{"compound": "a-In–Ga–Zn–O with cation ratio In:Ga:Zn = 3:1:1", "system": "O atom (bonded to 1 In and 2 Ga at 1.84 to 2.10 Å), defect-free, melt-quenched sample 5", "method": "r2SCAN meta-GGA", "remark": "such values missed their lab check; a learned potential made the glass", "electric quadrupole coupling constant C_Q of the O-17 nucleus [MHz]": 5.61, "EFG asymmetry parameter η": 0.38}
{"compound": "amorphous In-Zn oxide (In:Zn = 1:2)", "system": "O atom (bonded to 3 Zn; to 4 Zn without the defect; 2.73 Å from the defect) at interstitial H (charge -1; as H on metal; nearest metals Zn at 1.7 Å, In at 2.0 Å, Zn at 2.7 Å, In at 2.8 Å and Zn at 2.9 Å)", "method": "LAK on r2SCAN geometries", "remark": "such values missed their lab check; a learned potential made the glass; usually not the lowest form at this charge; includes a lasting rearrangement of the glass", "electric quadrupole coupling constant C_Q of the O-17 nucleus [MHz]": 4.66}
{"compound": "In-Ga-O in the amorphous phase (In:Ga at. ratio 2:1)", "system": "O atom (bonded to 4 In; 3.96 Å from the defect) at interstitial H (charge +1; as a hydroxyl; nearest metals In at 2.5 Å, In at 2.6 Å, In at 2.7 Å, In at 2.7 Å and Ga at 3.2 Å)", "method": "HSE06 on r2SCAN geometries", "remark": "such values missed their lab check; a learned potential made the glass", "electric quadrupole coupling constant C_Q of the O-17 nucleus [MHz]": -2.81}
{"compound": "In-Ga-O in the amorphous phase (In:Ga at. ratio 1:1)", "system": "O atom (bonded to 1 In and 2 Ga; 3.40 Å from the defect) at an O vacancy holding two H (charge +2; as one H on metal and a hydroxyl; the missing O was bonded to 3 Ga; nearest metals Ga at 1.9 Å, Ga at 2.0 Å, Ga at 2.4 Å, In at 3.3 Å and Ga at 3.3 Å)", "method": "r2SCAN meta-GGA", "remark": "such values missed their lab check; a learned potential made the glass", "electric quadrupole coupling constant C_Q of the O-17 nucleus [MHz]": 5.23, "EFG asymmetry parameter η": 0.27}
{"compound": "Ga-Zn-O in the amorphous phase (Ga:Zn at. ratio 2:1)", "system": "O atom (bonded to 2 Ga and 1 Zn; 3.87 Å from the defect) at interstitial H (charge +1; as a hydroxyl; nearest metals Zn at 2.4 Å, Ga at 2.4 Å, Ga at 2.5 Å, Zn at 2.6 Å and Ga at 2.7 Å)", "method": "r2SCAN meta-GGA", "remark": "such values missed their lab check; a learned potential made the glass", "electric quadrupole coupling constant C_Q of the O-17 nucleus [MHz]": 4.65, "EFG asymmetry parameter η": 0.75}
{"compound": "Ga-Zn-O in the amorphous phase (Ga:Zn at. ratio 5:1)", "system": "O atom (bonded to 3 Ga at 1.86 to 1.88 Å), defect-free, melt-quenched sample 3", "method": "r2SCAN meta-GGA", "remark": "such values missed their lab check; a learned potential made the glass", "electric quadrupole coupling constant C_Q of the O-17 nucleus [MHz]": 5.14, "EFG asymmetry parameter η": 0.26}
{"compound": "a-In–Ga–Zn–O with cation ratio In:Ga:Zn = 4:1:1", "system": "O atom (bonded to 3 In and 1 Zn; 2.90 Å from the defect) at an O vacancy holding two H (charge +2; as one H on metal and a hydroxyl; the missing O was bonded to 3 In; nearest metals In at 2.1 Å, In at 2.1 Å, In at 2.2 Å, In at 3.0 Å and In at 3.5 Å)", "method": "r2SCAN meta-GGA", "remark": "such values missed their lab check; a learned potential made the glass; the structure isn't a minimum in HSE06", "electric quadrupole coupling constant C_Q of the O-17 nucleus [MHz]": -3.41, "EFG asymmetry parameter η": 0.43}
{"compound": "In-Zn-O in the amorphous phase (In:Zn at. ratio 1:5)", "system": "O atom (bonded to 4 Zn at 1.96 to 2.03 Å), defect-free, melt-quenched sample 5", "method": "HSE06 on r2SCAN geometries", "remark": "such values missed their lab check; a learned potential made the glass", "electric quadrupole coupling constant C_Q of the O-17 nucleus [MHz]": 2.53}
{"compound": "amorphous InGaZnO4", "system": "O atom (bonded to 1 In and 2 Ga; to 1 In, 2 Ga and 1 Zn without the defect; 2.75 Å from the defect) at an O vacancy holding one H (charge -1; as H on metal; the missing O was bonded to 1 In, 1 Ga and 1 Zn; nearest metals Zn at 1.7 Å, In at 1.9 Å, Ga at 2.3 Å, Ga at 2.6 Å and Ga at 3.1 Å)", "method": "LAK on r2SCAN geometries", "remark": "such values missed their lab check; a learned potential made the glass; it may ionize in a larger cell; metals trap two of the electrons, and in HSE06 such forms are almost never as stable as charge +1", "electric quadrupole coupling constant C_Q of the O-17 nucleus [MHz]": 4.48}
{"compound": "a-In–Ga–Zn–O with cation ratio In:Ga:Zn = 5:1:6", "system": "O atom (bonded to 1 In and 2 Zn; 3.81 Å from the defect) at interstitial H (charge +1; as a hydroxyl; nearest metals Ga at 2.4 Å, In at 2.6 Å, Zn at 2.9 Å, In at 3.1 Å and In at 3.2 Å)", "method": "LAK on r2SCAN geometries", "remark": "such values missed their lab check; a learned potential made the glass; the sign means little, as η is near 1", "electric quadrupole coupling constant C_Q of the O-17 nucleus [MHz]": -2.97}
{"compound": "a-In–Ga–Zn–O with cation ratio In:Ga:Zn = 1:4:1", "system": "O atom (bonded to 1 In and 2 Ga; 3.98 Å from the defect) at an O vacancy holding one H (charge +1; as H on metal; the missing O was bonded to 1 In, 1 Ga and 1 Zn; nearest metals Ga at 1.9 Å, In at 2.1 Å, Zn at 2.2 Å, Ga at 3.5 Å and Zn at 3.6 Å)", "method": "LAK on r2SCAN geometries", "remark": "such values missed their lab check; a learned potential made the glass", "electric quadrupole coupling constant C_Q of the O-17 nucleus [MHz]": 4.12}
{"compound": "In-Zn-O in the amorphous phase (In:Zn at. ratio 1:1)", "system": "O atom (bonded to 3 In and 1 Zn; 3.70 Å from the defect) at interstitial H (charge -1; as a hydroxyl; nearest metals In at 2.5 Å, In at 2.7 Å, In at 2.8 Å, In at 2.8 Å and In at 3.1 Å)", "method": "HSE06 on r2SCAN geometries", "remark": "such values missed their lab check; a learned potential made the glass; it may ionize in a larger cell; metals trap two of the electrons, and in HSE06 such forms are almost never as stable as charge +1", "electric quadrupole coupling constant C_Q of the O-17 nucleus [MHz]": 2.98}